First-principles data

Compound; Space group; System; Theory; Remark; Result
cubic InNiSe8V4; F-43m; -; PBEsol; -; calculated VBM–CBM gap 0.00 eV
tetragonal CuLi8; I4/mmm; (100) plane strained biaxially by -1%; r²SCAN; -; "volumetric mass density 1.253 g/cm³; mean nearest-neighbor separation 2.758 angstrom; d_min(Cu–first shell) 2.790 angstrom"
tetragonal Co4Mo2TaZr; P-4m2; -; r²SCAN; -; mean atomic volume 13.6 Å3/atom
trigonal GeSi; P3m1; -; HSE06; -; "volumetric mass density 3.924 g/cm³; mean nearest-neighbor separation 2.399 angstrom; cell parameter a 3.916 angstrom; c 32.09 angstrom; mean Ge-site bond distance (CN = 4) 2.401 angstrom"
orthorhombic In3ScTa2; Cmmm; -; PET-MAD-S 1.6 (machine-learned potential); -; bulk modulus K 96 GPa
monoclinic Ga3InN3Sb; Cm; (001) plane strained biaxially by -1.2%; AM05; doubtful; energy difference ΔE with respect to the unstrained lattice 1.428 meV atom⁻¹
tetragonal As3Be4Cs; P4/mmm; uniaxial ε_[001] = +3%, ε⊥ = 0; r²SCAN; -; "directional harmonic mean hole mass ⟨1/mh*⟩⁻¹ 0.287 mₑ; energy difference ΔE with respect to the unstrained lattice 3.898 meV atom⁻¹; uniaxial stress (tension positive) 2.205 GPa"
orthorhombic Hg2MgTe6Zn3; Pmm2; under 2 GPa; PBEsol+D3; -; mean atomic volume 29.6 Å3/atom
monoclinic La8S3Sb2SeY2; C2/m; -; PBEsol; -; mean atomic volume 29.0 Å3/atom
monoclinic C6H10F6N2Si; P2/c; under 8 GPa; DD-r²SCANH; -; calculated VBM–CBM gap 6.76 eV
tetragonal AgCrPd2; P4/mmm; under 16 GPa; rVV10; -; mean atomic volume 14.5 Å3/atom
TiPd5Si; P4/mmm; -; optB88-vdW; -; mean atomic volume 15.4 Å3/atom
rhombohedral Ge4Se3Te; R3m; -; PET-MAD-S 1.6 (machine-learned potential); -; lowest optical-branch frequency at the BZ center (negative for an imaginary mode) 46.21 cm-1
cubic Rh3V; Pm-3m; (001) plane strained biaxially by +1.6%; PET-MAD-S 1.6 (machine-learned potential); -; "energy difference ΔE with respect to the unstrained lattice 7.845 meV atom⁻¹; average in-plane normal stress (+ tensile, − compressive) 5.775 GPa"
monoclinic GeSn; C2/m; (010) plane strained biaxially by -3.6%; revTPSS; -; mean atomic volume 21.2 Å3/atom
orthorhombic CoHfSi; Pnma; (001) plane strained biaxially by -2.4%; PBEsol; -; mean atomic volume 13.7 Å3/atom